Computed values

* amorphous InGaZnO4, Zn atom (bonded to 5 O at 1.90 to 2.18 Å), defect-free, quenched sample 2: LAK on r2SCAN geometries (remark: such values missed their lab check; a learned potential made the glass) C_Q (e²qQ/h) of ⁶⁷Zn -18.0 MHz